Computed values

| Crystal | Space group | Case | Functional | Remark | Result |
|---|---|---|---|---|---|
| CrSb3S8 | R-3m | ultrathin sheet, N = 2 layers | MS0 | - | N(E) within ~0.2 eV of E_F 0.262 states/eV per atom; spin polarization near the Fermi level -5.59 %; maximum local spin moment 2.606 μB |
| Zn7S4Se3 | Cm | neutral sulfur monovacancy (V_S) (site 1 of 4), 28 atoms per supercell, pure elements as reference | PET-OMat-S (machine-learned potential) | - | formation energy E_f 3.5 eV |
| Bi4S3OTe2 | C222 | - | r2SCAN | - | formation energy from the elements -0.3 eV/atom |
| IrY3O (1 0 0) surface | Cmcm | 5.5 Å slab | SevenNet-l3i5 (machine-learned potential) | - | surface energy per unit area 0.8 J/m^2 |
| DyBa2SbO6 | Fm-3m | - | PBEsol | - | N(E) within ~0.4 eV of E_F 0.559 states/eV per atom; spin polarization near the Fermi level -100 %; maximum local spin moment 4.820 μB |
| Ga2AlInP3Sb | Pm | - | PET-OMAD-S (machine-learned potential) | - | volume per atom 23 Å³ per atom |
| corundum-type Ti2O3 (11-20) surface | - | 10.1 Å slab | HSE06 | doubtful: this k-mesh is coarse for a metal | CBM depth below vacuum 3.3 eV |
| AuSrAs | P6_3/mmc | substitutional selenium on the arsenic site (Se_As), 1 of 8 replaced | r2SCAN+rVV10 | - | substitution energy E_sub 0.1 eV |
| InCuAuTi (1 1 0) surface | F-43m | 6.8 Å slab | r2SCAN | - | mean nearest-neighbour (NN) spacing 2.713 Å; separation of the film's two opposite outermost atomic planes 5.149 Å; shortest interatomic distance 2.640 Å |
| Pd5V4 | I4/mmm | - | PBEsol | - | formation energy from the elements -0.2 eV/atom |
| Mg3BN3 | P4/mmm | substitutional beryllium on the boron site (Be_B), 1 of 8 replaced | SOGGA | doubtful | total spin magnetic moment of the cell 0.000 μB; maximum local spin moment 0.000 μB |
| ZnCd3S4 | Amm2 | - | HSE06 | - | computed largest E_g near the Fermi energy 2.228 eV; computed HOMO-LUMO gap 2.228 eV |